Computed values

According to r²SCAN, dipalladium silicide (Pd₂Si) [Pnma] has a real dielectric function ε_1(633 nm) of 3.7 and an imaginary part of the dielectric constant at a wavelength of 633 nm of 24.

According to r²SCAN, AgAl₃Y [I-4m2] has a real dielectric function ε_1(633 nm) of 3.6 and an imaginary part of the dielectric constant at a wavelength of 633 nm of 23.

According to r2SCAN+rVV10, La₈P₃SeTe₄ [R-3m] has a real dielectric function ε_1(633 nm) of 4.3 and an imaginary part of the dielectric constant at a wavelength of 633 nm of 1.7.

According to r²SCAN, Ag₂AlSrZn [Imm2] has a real dielectric function ε_1(633 nm) of -16 and an imaginary part of the dielectric constant at a wavelength of 633 nm of 16.